{"compound": "SrAg3Al2", "space_group": "Cmcm, No. 63", "system": "N_i[0] center, vs. pure elements, 24 atoms/cell", "method": "r2SCAN+SOC", "remark": "doubtful: it includes the strain energy of another functional's geometry", "ΔEf [eV]": -0.48}
{"compound": "Ni2In2Bi", "space_group": "P3m1", "system": "neutral Ni-on-Bi antisite, 30-atom cell, from the pure elements", "method": "PET-OMat-S (machine-learned potential)", "ΔEf [eV]": -0.13}
{"compound": "Zr2Pd3Te10", "space_group": "P-1, No. 2", "system": "Va_Te[0] center (site 5 of 5), vs. pure elements, 30 atoms/cell", "method": "rev-vdW-DF2", "remark": "doubtful: it includes the strain energy of another functional's geometry", "ΔEf [eV]": 1.60}
{"compound": "ordered Si0.5Ge0.5", "space_group": "P3m1, No. 156", "system": "Va_Si[0] center, silicon-rich, 36 atoms/cell", "method": "GGA-PBEsol", "ΔEf [eV]": 2.51}
{"compound": "ordered Mg0.25Zn0.75Se0.25Te0.75", "space_group": "Cm, No. 8", "system": "Va_Zn[0] center (next to 4 Te), vs. pure elements, 32 atoms/cell", "method": "r²SCAN", "ΔEf [eV]": 2.73}
{"compound": "HfSn3S7Se", "space_group": "R3m, No. 160", "system": "Sn_i[0] center, vs. pure elements, 24 atoms/cell", "method": "mBEEF", "remark": "doubtful: it includes the strain energy of another functional's geometry", "ΔEf [eV]": 0.40}
{"compound": "Y2Sc4InN7", "space_group": "C2/m, No. 12", "system": "Va_N[0] center (next to 5 Sc and 1 Y), vs. pure elements, 42 atoms/cell", "method": "r2SCAN+rVV10", "ΔEf [eV]": 4.15}
{"compound": "Li4Sr3Si2N6", "space_group": "C2/m, No. 12", "system": "Cu_i[0] center, vs. pure elements, 45 atoms/cell", "method": "HSE06", "remark": "doubtful: it includes the strain energy of another functional's geometry", "ΔEf [eV]": 4.51}
{"compound": "stannous telluride", "space_group": "P-3m1, No. 164", "system": "Va_Sn[0] center, tellurium-rich, 36 atoms/cell", "method": "r2SCAN+SOC", "remark": "doubtful: it includes the strain energy of another functional's geometry", "ΔEf [eV]": -0.80}
{"compound": "TiPd4Au3", "space_group": "I4/mmm, No. 139", "system": "Au_Ti[0] center, vs. pure elements, 32 atoms/cell", "method": "PET-OMat-S (machine-learned potential)", "ΔEf [eV]": 1.87}
{"compound": "NbMo4Pt2Cu", "space_group": "P-4m2, No. 115", "system": "Nb_Pt[0] center, vs. pure elements, 32 atoms/cell", "method": "HSE06", "remark": "doubtful: it includes the strain energy of another functional's geometry", "ΔEf [eV]": 1.04}
{"compound": "Y2InAlN4", "space_group": "Pm", "system": "neutral Y vacancy (site 1 of 2), 32-atom cell, from the pure elements", "method": "MACE-MPA-0 (machine-learned potential)", "ΔEf [eV]": 7.56}
{"compound": "Zr6RuIn", "space_group": "R-3", "system": "neutral In vacancy, 32-atom cell, from the pure elements", "method": "r²SCAN", "ΔEf [eV]": 3.62}
{"compound": "TaW5Mo6", "space_group": "Immm, No. 71", "system": "Va_Mo[0] center (next to 2 Ta and 6 W), vs. pure elements, 24 atoms/cell", "method": "rev-vdW-DF2", "remark": "doubtful: it includes the strain energy of another functional's geometry", "ΔEf [eV]": 3.53}
{"compound": "WPt6Ni", "space_group": "P4/mmm, No. 123", "system": "Va_W[0] center, vs. pure elements, 32 atoms/cell", "method": "MACE-MPA-0 (machine-learned potential)", "ΔEf [eV]": 1.09}
{"compound": "K7NbAs4", "space_group": "Pmn21, No. 31", "system": "Va_K[0] center (11-fold site), vs. pure elements, 24 atoms/cell", "method": "GGA-PBEsol", "ΔEf [eV]": 1.25}
{"compound": "ordered Sn0.75Ge0.25SSe", "system": "S_Se[0] center (site 3 of 4) in a sheet, vs. pure elements, 36 atoms/cell", "method": "r²SCAN", "ΔEf [eV]": -0.17}
{"compound": "SnSi4Ge5", "space_group": "Imm2", "system": "neutral Si vacancy (site 3 of 4), 30-atom cell, from the pure elements", "method": "r²SCAN", "ΔEf [eV]": 3.06}
{"compound": "NbMn8Ru3", "space_group": "P3m1", "system": "neutral Ru-on-Mn antisite (site 2 of 4), 36-atom cell, from the pure elements", "method": "r²SCAN", "remark": "doubtful: the reference from which the result counts may be unsound", "ΔEf [eV]": 0.16}
{"compound": "HfPt3S2Se6", "space_group": "Cm", "system": "neutral Se-on-S antisite (next to 1 Hf and 2 Pt), 24-atom cell, from the pure elements", "method": "LDA", "remark": "doubtful: it includes the strain energy of another functional's geometry", "ΔEf [eV]": 0.40}
{"compound": "half-Heusler HfRhAs", "space_group": "F-43m", "system": "neutral Hf vacancy, 24-atom cell, from the pure elements", "method": "TM", "ΔEf [eV]": 4.64}
{"compound": "aluminium antimonide", "space_group": "P42/mnm, No. 136", "system": "Va_Al[0] center, aluminum-rich, 32 atoms/cell", "method": "HSE06", "remark": "doubtful: it includes the strain energy of another functional's geometry", "ΔEf [eV]": 3.50}
{"compound": "ordered Sn0.1875Ge0.4375Si0.375", "space_group": "Cm, No. 8", "system": "Si_Ge[0] center (site 1 of 7), vs. pure elements, 48 atoms/cell", "method": "HSE06", "remark": "doubtful: it includes the strain energy of another functional's geometry", "ΔEf [eV]": 0.08}
{"compound": "Mg3Y2Si3N8", "space_group": "Pm, No. 6", "system": "Y_i[0] center, vs. pure elements, 32 atoms/cell", "method": "HSE06", "remark": "doubtful: it includes the strain energy of another functional's geometry", "ΔEf [eV]": 2.58}
{"compound": "FeBiO4", "space_group": "Cmmm", "system": "neutral O vacancy (4-fold site), 24-atom cell, from the pure elements", "method": "GGA-PBEsol", "remark": "doubtful: a label or description may not fit the structure that was computed", "ΔEf [eV]": 0.57}
{"compound": "SrSnS3", "space_group": "Cmcm, No. 63", "system": "Sr_i[0] center, vs. pure elements, 30 atoms/cell", "method": "rev-vdW-DF2", "remark": "doubtful: it includes the strain energy of another functional's geometry", "ΔEf [eV]": -0.28}
{"compound": "CdInGaSe2Te2", "space_group": "C2", "system": "neutral Ga-on-In antisite, 35-atom cell, from the pure elements", "method": "PET-MAD-S 1.6 (machine-learned potential)", "ΔEf [eV]": 0.11}
{"compound": "K3H2GeNO3", "space_group": "P-1, No. 2", "system": "Va_N[0] center, vs. pure elements, 40 atoms/cell", "method": "HSE06", "ΔEf [eV]": 3.11}
{"compound": "Sb6SeTe8", "system": "neutral Te vacancy (site 2 of 4) in a sheet, 30-atom cell, from the pure elements", "method": "LDA", "remark": "doubtful: it includes the strain energy of another functional's geometry", "ΔEf [eV]": 1.51}
{"compound": "ZrAuAl2", "space_group": "P4/mmm", "system": "neutral Al vacancy, 32-atom cell, from the pure elements", "method": "r²SCAN", "ΔEf [eV]": 2.01}
{"compound": "HfZr12Al3", "space_group": "P4/mmm, No. 123", "system": "Va_Zr[0] center (site 5 of 5), vs. pure elements, 32 atoms/cell", "method": "r²SCAN", "ΔEf [eV]": 2.31}
{"compound": "NiAgS4", "space_group": "P2/c, No. 13", "system": "Va_S[0] center (site 2 of 2), vs. pure elements, 24 atoms/cell", "method": "HSE06", "remark": "doubtful: it includes the strain energy of another functional's geometry", "ΔEf [eV]": 0.44}